Calculated properties

Calculations on Rh3Ga (Fm-3m) with OFR2 yield a magnetic moment of 0.43 μB per atom.

With PBEsol+SOC, we obtain for W2FeB2 (P4/mbm) (+1.5% [001] uniaxial strain) a magnetic moment of 0.33 μB per atom.

Calculations on BeMnTe2 (I-42d) with PBEsol+SOC (remark: not the ground state) yield a magnetic moment of 1.25 μB per atom.

Calculations on Co3Cu5 (Pmm2) with PBEsol yield a magnetic moment of 0.59 μB per atom.

Calculations on Sb4MnSe8 (R-3m) with vdW-DF-cx yield a magnetic moment of 0.30 μB per atom.

With HSEsol, we obtain for CoPtCu5 (R3m) a magnetic moment of 0.30 μB per atom.

With PBEsol+SOC, we obtain for VMo2TaSe8 (P3m1) a magnetic moment of 0.08 μB per atom.

With PBEsol, we obtain for Co3PtNi2 (P3m1) a magnetic moment of 1.09 μB per atom.